First-principles data

1. step in which adsorbed MoF5 and adsorbed H react to give adsorbed MoF4 and adsorbed HF on Mo(110): rev-vdW-DF2 (remark: this method puts whole depositions too far uphill) reaction energy relative to isolated adsorbed species, without coadsorbate interactions 1.04 eV
2. surface reaction SiOC(CF3)(CHC(CF3)(O))(ads) → hfac(ads) + Si(ads) on Ru(0001), hfac: hexafluoroacetylacetonate: r2SCAN+rVV10//rev-vdW-DF2 (remark: not checked against measurements) reaction energy relative to isolated adsorbed species, without coadsorbate interactions -0.05 eV